Os in solid solution in Nb (No. 229) was studied in PBEsol on r2SCAN geometries (remark: the same calculation in r2SCAN missed its lab check on differences between solutes), where its activation energy for vacancy-mediated diffusion at equilibrium, referenced to the most stable site equals 4.70 eV. Within rev-vdW-DF2, the band of the bend of OH bonded to Hf and Ta (mixed with the Hf-O stretch of O bonded to Hf and Ta; the lower in wavenumber of 2 such; one mode per cell) at the reacting site after the step Ta-O-H* + HfCl4 → Ta-O-HfCl3* + HCl (earlier: TaCl5 binds at O-H and loses Cl as HCl, then H2O replaces the grafted group's Cl with OH, releasing HCl (four times)) on α-cristobalite SiO2(101) with 4.9 single silanols per nm² (1.6 nm² cell) (remark: not checked against measurements; the product may have lower forms) is found to have a per-cell infrared absorption intensity for light polarized normal to the surface of 25 km/mol. the reaction of Al(CH3)Cl2 with HCl to form AlCl3 and CH4 in the gas phase was studied in ωB97X-D3(BJ), where its reaction entropy change ΔS at 298 K and a pressure of 1 bar equals -23.9 J/(mol K) and its ZPE contribution to the enthalpy of reaction equals 10.2 kJ mol⁻¹. Within DFT (r2SCAN), an extra Mo atom in amorphous Ta3N5 (charge 0, mean over cells) (remark: a learned potential made the glass; a saddle is unconfirmed) is found to have a Bader charge of molybdenum (Mo) at the saddle point of the diffusion hop of 1.29 e, a total spin magnetic moment at the top of the migration barrier of 0.0 Bohr magnetons, a distance from Mo to its nearest atom at the transition state of migration of 1.98 Å and a glass strain energy at the top of the migration barrier of 2.88 eV. Within LAK on r2SCAN geometries, an O atom (bonded to 2 In and 2 Zn; 3.04 Å from the defect) at interstitial H (charge +1; as a hydroxyl; nearest metals In at 2.6 Å, In at 2.6 Å, In at 2.7 Å, In at 2.7 Å and In at 2.8 Å) in amorphous In-Ga-Zn oxide (In:Ga:Zn = 5:1:3) (remark: such values missed their lab check; a learned potential made the glass) is found to have an electric quadrupole coupling constant C_Q of the O-17 nucleus of 2.98 MHz. Within r2SCAN+rVV10, the reaction Ge2H6(g) → GeH3* + GeH3* (dissociative adsorption) at the two atoms of one dimer (bare Si and bare Si) on otherwise hydrogen-covered Si0.75Ge0.25(001)-(2×1) surface (surface supercell of 2.41 nm²) (remark: not checked against measurements; one random arrangement of the alloy; other bonds change too; the product isn't quite the equation's) is found to have an energy of reaction, from isolated reactants to product of -1.32 eV. Within r2SCAN+rVV10, the band of the C-Si stretch of SiH2 bonded to C and Cl (mixed with the Si-C stretch of C bonded to four Si; one mode per cell) at the reacting site after the step SiH2Cl2(g) → SiH2Cl* + Cl* (at the two atoms of one dimer (bare Si and bare C)) on otherwise H-covered Si(001)-2×1 (2.4 nm² cell) (remark: the product may have lower forms) is found to have a bond length averaged over the stretching bonds of 1.888 Å, a Cartesian interatomic force constant along the bond of 11.5 eV/Å² and a band composition (share of the assigned motion) of 65 %. Within r2SCAN on r2SCAN+rVV10 geometries, reacted CF3COOH (split into C2F3O2 (on Hf) and H (on O)) on clean (-111)-oriented monoclinic HfO2 surface (θ = 0.76 nm⁻²) (remark: other products may be lower) is found to have a change in the vacuum energy level from the adsorbate-free to the adsorbate-covered surface of 0.15 eV.